Simulation summary

La2Th3Si3C in P63/mcm by r2SCAN+rVV10 (remark: the magnetic order is undecided) -> net magnetization 0.1 μB per atom
Al1 Ho1 Li1 Pr1 in F-43m, No. 216 by r²SCAN (remark: 4f moments left out) -> net magnetization 0.0 μB per atom
K1 S4 Si1 Y1 in P21, No. 4 by r²SCAN -> net magnetization 0.0 μB per atom